Calculated properties

formula & system & theory & remark & result \\
\hline
the aqueous reaction Si(NH2)3(OSiF3) + H2O → Si(OH)(NH2)3 + SiF3(OH) & undissociated molecules at 1 mol/L in pure water, no explicit solvent & LC-ωPBE-D3(BJ)/SMD//B3LYP-D4 & checked against only a few measurements & reaction free energy at 25 °C 12.5 kJ/mol \\
HF + InCl2(AsH2)(H2O) → AsH3 + InFCl2(H2O) (in water) & un-ionized molecules at 1 M in pure water, without explicit solvation & ωB97M-V/SMD//B3LYP-D4 & checked against only a few measurements; the continuum hydrates HF too weakly & reaction free energy at 25 °C 14.4 kJ/mol; change in electronic energy on reaction 26.2 kJ/mol \\